Calculated properties

* TiO<sub>2</sub>(B) in C2/m, +3.6% uniaxial strain along [010]: DFT (LDA) (remark: doubtful) average electron effective mass 2.39 m_e; vs observed: unstrained TiO2 (anatase, I41/amd): electron mass 1 m_e (single crystal)
* Hf<sub>4</sub>Al<sub>2</sub>CN in P-3m1: DFT-PBE enthalpy of formation -0.90 eV per atom
* MgZnSi2O6 in R3: PBE+D3(BJ) average electron effective mass 0.39 m_e
* V<sub>2</sub>Ni in Fm-3m, at 6 GPa: DFT (LDA) cell volume per atom 13.2 Å³/atom